Relaxed structures from a DFT study of Cr on Nb's site at the coherent twin boundary on (112) in Nb (Im-3m)

They can include metastable forms and reference structures, such as a clean host or a free molecule. Learned potentials proposed many of the starting structures, and made any amorphous part.

A guest at one site (CrNb155, net moment 2.1 μB), relaxed in r2SCAN with the slip held:
156
Lattice="0 -9.3442 0 8.5832 4.6721 0 0 0 35.1298" pbc="T T T"
Nb 0.517 -7.027 0.673
Nb 3.358 -7.022 0.666
Nb 0.517 -2.317 0.673
Nb 3.358 -2.322 0.666
Nb 6.23 -2.339 0.669
Nb 6.23 2.339 0.669
Nb 2.413 -4.672 2.001
Nb 5.256 -4.672 1.998
Nb 8.145 -4.672 2.004
Cr 2.41 0 2.005
Nb 5.26 0 2.001
Nb 8.151 0 2.008
Nb 1.455 -7.021 3.344
Nb 1.455 -2.323 3.344
Nb 4.293 -2.313 3.34
Nb 7.168 -2.333 3.346
Nb 4.293 2.313 3.34
Nb 7.168 2.333 3.346
Nb 0.493 -4.672 4.706
Nb 3.351 -4.672 4.689
Nb 6.228 -4.672 4.701
Nb 0.509 0 4.68
Nb 3.347 0 4.689
Nb 6.214 0 4.699
Nb 2.384 -7.01 6.038
Nb 2.384 -2.334 6.038
Nb 5.237 -2.332 6.033
Nb 8.109 -2.335 6.035
Nb 5.237 2.332 6.033
Nb 8.109 2.335 6.035
Nb 1.436 -4.672 7.365
Nb 4.297 -4.672 7.359
Nb 7.153 -4.672 7.368
Nb 1.437 0 7.354
Nb 4.297 0 7.367
Nb 7.158 0 7.369
Nb 0.596 -7.009 8.746
Nb 3.457 -7.008 8.747
Nb 0.596 -2.335 8.746
Nb 3.457 -2.336 8.747
Nb 6.317 -2.337 8.743
Nb 6.317 2.337 8.743
Nb 2.025 -4.672 10.111
Nb 4.887 -4.672 10.108
Nb 7.749 -4.672 10.108
Nb 2.027 0 10.109
Nb 4.891 0 10.109
Nb 7.75 0 10.11
Nb 0.009 -7.009 11.492
Nb 2.871 -7.009 11.492
Nb 0.009 -2.335 11.492
Nb 2.871 -2.335 11.492
Nb 5.731 -2.337 11.493
Nb 5.731 2.337 11.493
Nb 0.953 -4.672 12.818
Nb 3.815 -4.672 12.817
Nb 6.675 -4.672 12.818
Nb 0.954 0 12.817
Nb 3.815 0 12.819
Nb 6.676 0 12.818
Nb 1.929 -7.008 14.162
Nb 1.929 -2.336 14.162
Nb 4.789 -2.336 14.163
Nb 7.65 -2.336 14.163
Nb 4.789 2.336 14.163
Nb 7.65 2.336 14.163
Nb 0.025 -4.672 15.518
Nb 2.886 -4.672 15.518
Nb 5.747 -4.672 15.518
Nb 0.025 0 15.518
Nb 2.886 0 15.518
Nb 5.747 0 15.518
Nb 0.981 -7.008 16.873
Nb 3.842 -7.008 16.873
Nb 0.981 -2.336 16.873
Nb 3.842 -2.336 16.873
Nb 6.703 -2.336 16.873
Nb 6.703 2.336 16.873
Nb 1.928 -4.672 18.22
Nb 4.79 -4.672 18.22
Nb 7.651 -4.672 18.22
Nb 1.928 0 18.22
Nb 4.79 0 18.22
Nb 7.651 0 18.22
Nb 0.015 -7.008 19.568
Nb 2.876 -7.008 19.567
Nb 0.015 -2.336 19.568
Nb 2.876 -2.336 19.567
Nb 5.737 -2.336 19.568
Nb 5.737 2.336 19.568
Nb 0.972 -4.672 20.923
Nb 3.833 -4.672 20.922
Nb 6.694 -4.672 20.922
Nb 0.971 0 20.923
Nb 3.833 0 20.922
Nb 6.694 0 20.923
Nb 1.929 -7.008 22.278
Nb 1.929 -2.336 22.278
Nb 4.79 -2.336 22.278
Nb 7.651 -2.336 22.278
Nb 4.79 2.336 22.278
Nb 7.651 2.336 22.278
Nb 0.042 -4.672 23.623
Nb 2.903 -4.672 23.623
Nb 5.764 -4.672 23.623
Nb 0.042 0 23.623
Nb 2.904 0 23.622
Nb 5.764 0 23.623
Nb 0.986 -7.008 24.948
Nb 3.848 -7.009 24.948
Nb 0.986 -2.336 24.948
Nb 3.848 -2.336 24.948
Nb 6.709 -2.337 24.948
Nb 6.709 2.337 24.948
Nb 1.83 -4.672 26.331
Nb 4.691 -4.672 26.331
Nb 7.552 -4.672 26.331
Nb 1.829 0 26.328
Nb 4.691 0 26.331
Nb 7.552 0 26.33
Nb 0.4 -7.007 27.694
Nb 3.261 -7.009 27.696
Nb 0.4 -2.337 27.694
Nb 3.261 -2.335 27.696
Nb 6.121 -2.335 27.696
Nb 6.121 2.335 27.696
Nb 2.419 -4.672 29.078
Nb 5.279 -4.672 29.078
Nb 8.139 -4.672 29.082
Nb 2.418 0 29.078
Nb 5.279 0 29.082
Nb 8.141 0 29.077
Nb 1.474 -7.008 30.402
Nb 1.474 -2.336 30.402
Nb 4.335 -2.335 30.404
Nb 7.197 -2.335 30.404
Nb 4.335 2.335 30.404
Nb 7.197 2.335 30.404
Nb 3.364 -4.672 31.747
Nb 6.223 -4.672 31.744
Nb 0.497 0 31.742
Nb 6.228 0 31.741
Nb 0.503 -4.672 31.75
Nb 3.361 0 31.756
Nb 2.403 -7.009 33.101
Nb 2.403 -2.335 33.101
Nb 5.262 -2.335 33.109
Nb 8.134 -2.341 33.107
Nb 5.262 2.335 33.109
Nb 8.134 2.341 33.107
Nb 4.313 -4.672 34.444
Nb 1.456 -4.672 34.461
Nb 7.173 -4.672 34.451
Nb 1.458 0 34.464
Nb 4.295 0 34.474
Nb 7.155 0 34.45

A guest at one site (CrNb155, net moment 2 μB), relaxed in r2SCAN with the slip held:
156
Lattice="0 -9.3442 0 8.5832 4.6721 0 0 0 35.1298" pbc="T T T"
Nb 0.499 -7.008 0.667
Nb 3.36 -7.008 0.67
Nb 0.501 -2.336 0.668
Nb 3.36 -2.336 0.668
Nb 6.219 -2.336 0.666
Nb 6.224 2.336 0.666
Nb 2.411 -4.673 2.016
Nb 5.276 -4.674 2.012
Nb 8.135 -4.671 2.012
Nb 2.411 0.001 2.016
Nb 5.276 0.002 2.012
Nb 8.135 -0.001 2.012
Nb 1.451 -7.008 3.375
Nb 1.461 -2.336 3.372
Nb 4.322 -2.336 3.364
Nb 7.173 -2.336 3.36
Nb 4.322 2.336 3.362
Nb 7.181 2.336 3.369
Nb 0.498 -4.674 4.724
Nb 3.359 -4.675 4.729
Nb 6.221 -4.669 4.723
Nb 0.498 0.002 4.724
Nb 3.359 0.003 4.729
Nb 6.221 -0.003 4.723
Nb 2.385 -7.008 6.083
Nb 2.396 -2.336 6.055
Nb 5.247 -2.336 6.063
Nb 8.104 -2.336 6.081
Nb 5.238 2.336 6.065
Nb 8.12 2.336 6.063
Nb 1.437 -4.692 7.389
Nb 4.302 -4.676 7.394
Nb 7.17 -4.675 7.384
Nb 1.437 0.02 7.389
Nb 4.302 0.004 7.394
Nb 7.17 0.003 7.384
Cr 0.593 -7.008 8.716
Nb 3.424 -7.008 8.764
Nb 0.604 -2.336 8.763
Nb 3.441 -2.336 8.763
Nb 6.346 -2.336 8.76
Nb 6.336 2.336 8.76
Nb 2.023 -4.707 10.097
Nb 4.894 -4.672 10.115
Nb 7.756 -4.641 10.104
Nb 2.023 0.035 10.097
Nb 4.894 0 10.115
Nb 7.756 -0.031 10.104
Nb 0.008 -7.008 11.447
Nb 2.886 -7.008 11.515
Nb 0.017 -2.336 11.485
Nb 2.867 -2.336 11.494
Nb 5.726 -2.336 11.487
Nb 5.74 2.336 11.498
Nb 0.949 -4.686 12.802
Nb 3.816 -4.672 12.817
Nb 6.682 -4.661 12.815
Nb 0.949 0.013 12.802
Nb 3.816 0 12.817
Nb 6.682 -0.011 12.815
Nb 1.926 -7.008 14.155
Nb 1.929 -2.336 14.151
Nb 4.786 -2.336 14.164
Nb 7.646 -2.336 14.169
Nb 4.802 2.336 14.165
Nb 7.66 2.336 14.154
Nb 0.026 -4.676 15.509
Nb 2.887 -4.674 15.508
Nb 5.75 -4.67 15.519
Nb 0.026 0.004 15.509
Nb 2.887 0.002 15.508
Nb 5.75 -0.002 15.519
Nb 0.985 -7.008 16.865
Nb 3.849 -7.008 16.867
Nb 0.981 -2.336 16.861
Nb 3.839 -2.336 16.867
Nb 6.7 -2.336 16.873
Nb 6.706 2.336 16.865
Nb 1.93 -4.673 18.21
Nb 4.79 -4.673 18.218
Nb 7.652 -4.672 18.216
Nb 1.93 0 18.21
Nb 4.79 0.001 18.218
Nb 7.652 0 18.216
Nb 0.016 -7.008 19.563
Nb 2.876 -7.008 19.558
Nb 0.014 -2.336 19.56
Nb 2.874 -2.336 19.559
Nb 5.737 -2.336 19.562
Nb 5.737 2.336 19.564
Nb 0.97 -4.671 20.915
Nb 3.831 -4.672 20.916
Nb 6.693 -4.672 20.917
Nb 0.97 -0.001 20.915
Nb 3.831 0 20.916
Nb 6.693 0 20.917
Nb 1.927 -7.008 22.27
Nb 1.926 -2.336 22.27
Nb 4.788 -2.336 22.271
Nb 7.65 -2.336 22.271
Nb 4.787 2.336 22.272
Nb 7.648 2.336 22.272
Nb 0.04 -4.672 23.616
Nb 2.9 -4.672 23.615
Nb 5.762 -4.672 23.616
Nb 0.04 0 23.616
Nb 2.9 -0.001 23.615
Nb 5.762 0 23.616
Nb 0.984 -7.008 24.941
Nb 3.844 -7.008 24.94
Nb 0.984 -2.336 24.94
Nb 3.845 -2.336 24.94
Nb 6.706 -2.336 24.941
Nb 6.706 2.336 24.942
Nb 1.825 -4.672 26.323
Nb 4.686 -4.672 26.323
Nb 7.548 -4.672 26.323
Nb 1.825 0 26.323
Nb 4.686 0 26.323
Nb 7.548 0 26.323
Nb 0.394 -7.008 27.687
Nb 3.256 -7.008 27.687
Nb 0.395 -2.336 27.687
Nb 3.256 -2.336 27.688
Nb 6.117 -2.336 27.688
Nb 6.117 2.336 27.688
Nb 2.414 -4.672 29.07
Nb 5.275 -4.672 29.07
Nb 8.136 -4.672 29.07
Nb 2.414 0 29.07
Nb 5.275 0 29.07
Nb 8.136 0 29.07
Nb 1.471 -7.008 30.393
Nb 1.47 -2.336 30.395
Nb 4.331 -2.336 30.395
Nb 7.193 -2.336 30.394
Nb 4.332 2.336 30.394
Nb 7.193 2.336 30.394
Nb 0.497 -4.672 31.74
Nb 3.358 -4.672 31.74
Nb 6.219 -4.672 31.739
Nb 0.497 0 31.74
Nb 3.358 0 31.74
Nb 6.219 0 31.739
Nb 2.402 -7.008 33.095
Nb 2.402 -2.336 33.096
Nb 5.262 -2.336 33.094
Nb 8.124 -2.336 33.094
Nb 5.263 2.336 33.093
Nb 8.124 2.336 33.094
Nb 4.307 -4.673 34.449
Nb 7.17 -4.673 34.448
Nb 4.307 0.001 34.449
Nb 7.17 0.001 34.448
Nb 1.447 -4.673 34.45
Nb 1.447 0.001 34.45

A guest at one site (CrNb155, net moment 1.9 μB), relaxed in r2SCAN with the slip held:
156
Lattice="0 -9.3442 0 8.5832 4.6721 0 0 0 35.1298" pbc="T T T"
Nb 0.498 -7.008 0.665
Nb 3.359 -7.01 0.667
Nb 0.498 -2.336 0.665
Nb 3.359 -2.334 0.667
Nb 6.22 -2.331 0.67
Nb 6.22 2.331 0.67
Nb 2.421 -4.672 2.011
Nb 5.277 -4.672 2.007
Nb 8.132 -4.672 2.007
Nb 2.415 0 2.026
Nb 5.284 0 2.014
Nb 8.139 0 2.021
Nb 1.458 -7.009 3.364
Nb 1.458 -2.335 3.364
Nb 4.318 -2.335 3.374
Nb 7.189 -2.34 3.38
Nb 4.318 2.335 3.374
Nb 7.189 2.34 3.38
Nb 0.514 -4.672 4.728
Nb 3.373 -4.672 4.711
Nb 6.232 -4.672 4.718
Nb 0.51 0 4.711
Nb 3.347 0 4.745
Nb 6.215 0 4.725
Nb 2.387 -7.017 6.056
Nb 8.135 -2.357 6.07
Nb 2.387 -2.327 6.056
Nb 5.26 -2.342 6.064
Nb 5.26 2.342 6.064
Nb 8.135 2.357 6.07
Cr 1.451 0 7.338
Nb 1.443 -4.672 7.376
Nb 4.291 -4.672 7.374
Nb 7.185 -4.672 7.389
Nb 4.285 0 7.376
Nb 7.175 0 7.378
Nb 0.599 -7.029 8.743
Nb 3.434 -7.02 8.746
Nb 0.599 -2.315 8.743
Nb 3.434 -2.324 8.746
Nb 6.307 -2.337 8.751
Nb 6.307 2.337 8.751
Nb 2.023 -4.672 10.1
Nb 4.889 -4.672 10.116
Nb 7.723 -4.672 10.132
Nb 1.996 0 10.094
Nb 4.88 0 10.101
Nb 7.751 0 10.108
Nb 0.004 -7.007 11.482
Nb 2.861 -7.026 11.486
Nb 0.004 -2.337 11.482
Nb 2.861 -2.318 11.486
Nb 5.723 -2.334 11.497
Nb 5.723 2.334 11.497
Nb 0.954 -4.672 12.809
Nb 3.811 -4.672 12.816
Nb 6.663 -4.672 12.829
Nb 0.948 0 12.809
Nb 3.815 0 12.813
Nb 6.677 0 12.817
Nb 1.93 -7.011 14.154
Nb 1.93 -2.333 14.154
Nb 4.787 -2.333 14.16
Nb 7.651 -2.335 14.161
Nb 4.787 2.333 14.16
Nb 7.651 2.335 14.161
Nb 0.027 -4.672 15.511
Nb 2.887 -4.672 15.509
Nb 5.748 -4.672 15.514
Nb 0.027 0 15.514
Nb 2.888 0 15.513
Nb 5.749 0 15.515
Nb 0.984 -7.009 16.866
Nb 3.845 -7.009 16.868
Nb 0.984 -2.336 16.866
Nb 3.845 -2.335 16.868
Nb 6.707 -2.336 16.871
Nb 6.707 2.336 16.871
Nb 1.932 -4.672 18.212
Nb 4.794 -4.672 18.215
Nb 7.655 -4.672 18.218
Nb 1.932 0 18.214
Nb 4.794 0 18.216
Nb 7.655 0 18.215
Nb 0.02 -7.008 19.563
Nb 2.88 -7.008 19.56
Nb 0.02 -2.337 19.563
Nb 2.88 -2.337 19.56
Nb 5.742 -2.336 19.563
Nb 5.742 2.336 19.563
Nb 0.975 -4.672 20.917
Nb 3.836 -4.672 20.917
Nb 6.698 -4.672 20.917
Nb 0.976 0 20.918
Nb 3.837 0 20.917
Nb 6.698 0 20.918
Nb 1.932 -7.008 22.271
Nb 1.932 -2.336 22.271
Nb 4.793 -2.336 22.272
Nb 7.654 -2.336 22.273
Nb 4.793 2.336 22.272
Nb 7.654 2.336 22.273
Nb 0.044 -4.672 23.617
Nb 2.905 -4.672 23.616
Nb 5.766 -4.672 23.617
Nb 0.045 0 23.617
Nb 2.905 0 23.616
Nb 5.767 0 23.618
Nb 0.987 -7.008 24.942
Nb 3.849 -7.008 24.942
Nb 0.987 -2.336 24.942
Nb 3.849 -2.336 24.942
Nb 6.71 -2.336 24.942
Nb 6.71 2.336 24.942
Nb 1.828 -4.672 26.324
Nb 4.689 -4.672 26.324
Nb 7.55 -4.672 26.324
Nb 1.828 0 26.324
Nb 4.69 0 26.324
Nb 7.55 0 26.324
Nb 0.393 -7.008 27.689
Nb 3.254 -7.008 27.688
Nb 0.393 -2.336 27.689
Nb 3.254 -2.336 27.688
Nb 6.115 -2.336 27.688
Nb 6.115 2.336 27.688
Nb 2.412 -4.672 29.071
Nb 5.273 -4.672 29.073
Nb 8.133 -4.672 29.072
Nb 2.412 0 29.07
Nb 5.273 0 29.072
Nb 8.134 0 29.07
Nb 1.468 -7.008 30.396
Nb 1.468 -2.336 30.396
Nb 4.329 -2.336 30.397
Nb 7.189 -2.336 30.396
Nb 4.329 2.336 30.397
Nb 7.189 2.336 30.396
Nb 0.493 -4.672 31.742
Nb 3.354 -4.672 31.741
Nb 6.216 -4.672 31.741
Nb 0.493 0 31.74
Nb 3.355 0 31.739
Nb 6.215 0 31.74
Nb 2.399 -7.009 33.095
Nb 2.399 -2.335 33.095
Nb 5.259 -2.335 33.096
Nb 8.122 -2.336 33.095
Nb 5.259 2.335 33.096
Nb 8.122 2.336 33.095
Nb 1.444 0 34.45
Nb 7.166 0 34.45
Nb 1.445 -4.672 34.451
Nb 4.306 -4.672 34.45
Nb 7.165 -4.672 34.454
Nb 4.304 0 34.456

A guest at one site (CrNb155, net moment 2 μB), relaxed in r2SCAN with the slip held:
156
Lattice="0 -9.3442 0 8.5832 4.6721 0 0 0 35.1298" pbc="T T T"
Nb 0.499 -7.008 0.663
Nb 3.361 -7.008 0.678
Nb 0.505 -2.336 0.674
Nb 3.366 -2.336 0.67
Nb 6.225 -2.336 0.664
Nb 6.231 2.336 0.665
Nb 2.413 -4.673 2.015
Nb 5.273 -4.674 2.02
Nb 8.146 -4.667 2.023
Nb 2.413 0.001 2.015
Nb 5.273 0.002 2.02
Nb 8.146 -0.005 2.023
Nb 1.465 -7.008 3.381
Nb 1.463 -2.336 3.377
Nb 4.323 -2.336 3.353
Nb 7.184 -2.336 3.366
Nb 4.3 2.336 3.383
Nb 7.165 2.336 3.37
Nb 0.517 -4.692 4.727
Nb 3.355 -4.688 4.716
Nb 6.228 -4.67 4.72
Nb 0.517 0.02 4.727
Nb 3.355 0.016 4.716
Nb 6.228 -0.002 4.72
Nb 5.228 -2.336 6.041
Cr 2.389 -7.008 6.058
Nb 2.387 -2.336 6.053
Nb 8.124 -2.336 6.055
Nb 5.224 2.336 6.05
Nb 8.124 2.336 6.057
Nb 1.439 -4.684 7.363
Nb 4.271 -4.699 7.362
Nb 7.15 -4.675 7.368
Nb 1.439 0.012 7.363
Nb 4.271 0.027 7.362
Nb 7.15 0.003 7.368
Nb 0.603 -7.008 8.721
Nb 3.454 -7.008 8.738
Nb 3.45 -2.336 8.74
Nb 6.324 -2.336 8.741
Nb 6.299 2.336 8.748
Nb 0.579 -2.336 8.762
Nb 2.027 -4.675 10.104
Nb 4.886 -4.669 10.101
Nb 7.755 -4.666 10.104
Nb 2.027 0.003 10.104
Nb 4.886 -0.004 10.101
Nb 7.755 -0.006 10.104
Nb 0.012 -7.008 11.495
Nb 2.87 -7.008 11.492
Nb 0.006 -2.336 11.494
Nb 2.87 -2.336 11.483
Nb 5.738 -2.336 11.486
Nb 5.729 2.336 11.493
Nb 0.954 -4.674 12.816
Nb 3.816 -4.672 12.812
Nb 6.678 -4.668 12.815
Nb 0.954 0.001 12.816
Nb 3.816 0 12.812
Nb 6.678 -0.004 12.815
Nb 1.932 -7.008 14.158
Nb 1.93 -2.336 14.157
Nb 4.791 -2.336 14.155
Nb 7.651 -2.336 14.161
Nb 4.794 2.336 14.158
Nb 7.651 2.336 14.157
Nb 0.026 -4.673 15.515
Nb 2.887 -4.672 15.513
Nb 5.748 -4.672 15.514
Nb 0.026 0.001 15.515
Nb 2.887 0 15.513
Nb 5.748 0 15.514
Nb 0.982 -7.008 16.87
Nb 3.844 -7.008 16.868
Nb 0.982 -2.336 16.869
Nb 3.842 -2.336 16.867
Nb 6.704 -2.336 16.87
Nb 6.704 2.336 16.869
Nb 1.929 -4.672 18.216
Nb 4.79 -4.672 18.215
Nb 7.652 -4.672 18.216
Nb 1.929 0 18.216
Nb 4.79 0 18.215
Nb 7.652 0 18.216
Nb 0.016 -7.008 19.564
Nb 2.876 -7.008 19.563
Nb 0.015 -2.336 19.563
Nb 2.876 -2.336 19.564
Nb 5.737 -2.336 19.564
Nb 5.737 2.336 19.562
Nb 0.971 -4.672 20.919
Nb 3.833 -4.672 20.918
Nb 6.693 -4.672 20.918
Nb 0.971 0 20.919
Nb 3.833 0 20.918
Nb 6.693 0 20.918
Nb 1.928 -7.008 22.273
Nb 1.927 -2.336 22.274
Nb 4.789 -2.336 22.273
Nb 7.65 -2.336 22.273
Nb 4.789 2.336 22.273
Nb 7.65 2.336 22.274
Nb 0.041 -4.672 23.619
Nb 2.902 -4.672 23.619
Nb 5.763 -4.672 23.618
Nb 0.041 0 23.619
Nb 2.902 0 23.619
Nb 5.763 0 23.618
Nb 0.984 -7.008 24.943
Nb 3.845 -7.008 24.943
Nb 0.984 -2.336 24.944
Nb 3.846 -2.336 24.944
Nb 6.706 -2.336 24.944
Nb 6.706 2.336 24.944
Nb 1.827 -4.673 26.325
Nb 4.688 -4.672 26.326
Nb 7.549 -4.672 26.326
Nb 1.827 0.001 26.325
Nb 4.688 0 26.326
Nb 7.549 0 26.326
Nb 0.396 -7.008 27.692
Nb 3.257 -7.008 27.689
Nb 0.397 -2.336 27.69
Nb 3.258 -2.336 27.691
Nb 6.119 -2.336 27.691
Nb 6.118 2.336 27.691
Nb 2.416 -4.672 29.073
Nb 5.277 -4.672 29.073
Nb 8.138 -4.673 29.073
Nb 2.416 0 29.073
Nb 5.277 0 29.073
Nb 8.138 0.001 29.073
Nb 1.472 -7.008 30.397
Nb 1.472 -2.336 30.399
Nb 4.333 -2.336 30.399
Nb 7.195 -2.336 30.398
Nb 4.333 2.336 30.397
Nb 7.194 2.336 30.398
Nb 0.5 -4.672 31.742
Nb 3.36 -4.673 31.743
Nb 6.221 -4.673 31.743
Nb 0.5 0 31.742
Nb 3.36 0.001 31.743
Nb 6.221 0.001 31.743
Nb 2.404 -7.008 33.1
Nb 2.406 -2.336 33.098
Nb 5.266 -2.336 33.098
Nb 8.124 -2.336 33.101
Nb 5.265 2.336 33.101
Nb 8.127 2.336 33.097
Nb 1.448 -4.672 34.452
Nb 4.309 -4.673 34.453
Nb 7.171 -4.674 34.455
Nb 1.448 0 34.452
Nb 4.309 0.001 34.453
Nb 7.171 0.002 34.455

A guest at one site (CrNb155, net moment 1.9 μB), relaxed in r2SCAN with the slip held:
156
Lattice="0 -9.3442 0 8.5832 4.6721 0 0 0 35.1298" pbc="T T T"
Cr 0.498 -7.008 0.657
Nb 3.346 -7.008 0.658
Nb 0.498 -2.336 0.657
Nb 3.342 -2.336 0.652
Nb 6.233 -2.336 0.656
Nb 6.237 2.336 0.662
Nb 2.39 -4.692 1.984
Nb 5.263 -4.675 1.992
Nb 8.136 -4.657 1.992
Nb 2.39 0.02 1.984
Nb 5.263 0.003 1.992
Nb 8.136 -0.015 1.992
Nb 1.442 -7.008 3.332
Nb 1.448 -2.336 3.337
Nb 4.327 -2.336 3.347
Nb 7.19 -2.336 3.322
Nb 4.31 2.336 3.346
Nb 7.173 2.336 3.353
Nb 0.497 -4.673 4.695
Nb 3.35 -4.677 4.688
Nb 6.222 -4.672 4.689
Nb 0.497 0.001 4.695
Nb 3.35 0.005 4.688
Nb 6.222 0 4.689
Nb 2.383 -7.008 6.044
Nb 2.381 -2.336 6.038
Nb 5.237 -2.336 6.044
Nb 8.103 -2.336 6.032
Nb 5.242 2.336 6.042
Nb 8.103 2.336 6.041
Nb 1.44 -4.672 7.366
Nb 4.301 -4.671 7.363
Nb 7.162 -4.672 7.364
Nb 1.44 0 7.366
Nb 4.301 -0.001 7.363
Nb 7.162 0 7.364
Nb 0.596 -7.008 8.745
Nb 3.458 -7.008 8.743
Nb 0.594 -2.336 8.747
Nb 3.456 -2.336 8.747
Nb 6.317 -2.336 8.742
Nb 6.317 2.336 8.746
Nb 2.027 -4.673 10.113
Nb 4.889 -4.671 10.111
Nb 7.75 -4.671 10.111
Nb 2.027 0 10.113
Nb 4.889 -0.001 10.111
Nb 7.75 -0.001 10.111
Nb 0.01 -7.008 11.494
Nb 2.871 -7.008 11.494
Nb 0.008 -2.336 11.494
Nb 2.871 -2.336 11.494
Nb 5.732 -2.336 11.494
Nb 5.731 2.336 11.495
Nb 0.953 -4.672 12.819
Nb 3.814 -4.672 12.82
Nb 6.675 -4.672 12.819
Nb 0.953 0 12.819
Nb 3.814 0 12.82
Nb 6.675 0 12.819
Nb 1.928 -7.008 14.164
Nb 1.928 -2.336 14.164
Nb 4.789 -2.336 14.164
Nb 7.65 -2.336 14.164
Nb 4.789 2.336 14.165
Nb 7.651 2.336 14.164
Nb 0.024 -4.672 15.519
Nb 2.885 -4.672 15.519
Nb 5.746 -4.672 15.519
Nb 0.024 0 15.519
Nb 2.885 0 15.519
Nb 5.746 0 15.519
Nb 0.981 -7.008 16.875
Nb 3.842 -7.008 16.875
Nb 0.981 -2.336 16.874
Nb 3.842 -2.336 16.875
Nb 6.703 -2.336 16.875
Nb 6.703 2.336 16.874
Nb 1.928 -4.672 18.222
Nb 4.79 -4.672 18.222
Nb 7.651 -4.672 18.222
Nb 1.928 0 18.222
Nb 4.79 0 18.222
Nb 7.651 0 18.222
Nb 0.015 -7.008 19.569
Nb 2.876 -7.008 19.569
Nb 0.015 -2.336 19.57
Nb 2.876 -2.336 19.569
Nb 5.737 -2.336 19.569
Nb 5.737 2.336 19.569
Nb 0.972 -4.672 20.924
Nb 3.833 -4.672 20.925
Nb 6.694 -4.672 20.924
Nb 0.972 0 20.924
Nb 3.833 0 20.925
Nb 6.694 0 20.924
Nb 1.929 -7.008 22.279
Nb 1.929 -2.336 22.28
Nb 4.79 -2.336 22.279
Nb 7.651 -2.336 22.279
Nb 4.79 2.336 22.28
Nb 7.651 2.336 22.28
Nb 0.043 -4.672 23.624
Nb 2.904 -4.672 23.625
Nb 5.765 -4.672 23.624
Nb 0.043 0 23.624
Nb 2.904 0 23.625
Nb 5.765 0 23.624
Nb 0.988 -2.336 24.95
Nb 3.848 -2.336 24.949
Nb 6.708 -2.336 24.95
Nb 0.986 -7.008 24.95
Nb 3.848 -7.008 24.95
Nb 6.708 2.336 24.95
Nb 1.83 -4.673 26.332
Nb 4.69 -4.673 26.333
Nb 7.552 -4.672 26.331
Nb 1.83 0.001 26.332
Nb 4.69 0.001 26.333
Nb 7.552 0 26.331
Nb 0.4 -7.008 27.699
Nb 3.262 -7.008 27.702
Nb 0.402 -2.336 27.697
Nb 3.262 -2.336 27.697
Nb 6.121 -2.336 27.701
Nb 6.123 2.336 27.697
Nb 2.417 -4.672 29.08
Nb 5.278 -4.673 29.081
Nb 8.139 -4.672 29.078
Nb 2.417 0 29.08
Nb 5.278 0.001 29.081
Nb 8.139 0 29.078
Nb 1.476 -7.008 30.412
Nb 1.477 -2.336 30.403
Nb 4.337 -2.336 30.402
Nb 7.196 -2.336 30.4
Nb 4.343 2.336 30.4
Nb 7.198 2.336 30.406
Nb 0.499 -4.673 31.748
Nb 0.499 0.001 31.748
Nb 3.357 -4.672 31.755
Nb 6.229 -4.667 31.755
Nb 3.357 0 31.755
Nb 6.229 -0.005 31.755
Nb 2.389 -7.008 33.121
Nb 2.406 -2.336 33.091
Nb 5.269 -2.336 33.098
Nb 8.137 -2.336 33.111
Nb 5.252 2.336 33.097
Nb 8.132 2.336 33.107
Nb 1.444 -4.687 34.451
Nb 4.317 -4.669 34.451
Nb 7.189 -4.652 34.46
Nb 1.444 0.015 34.451
Nb 4.317 -0.003 34.451
Nb 7.189 -0.02 34.46
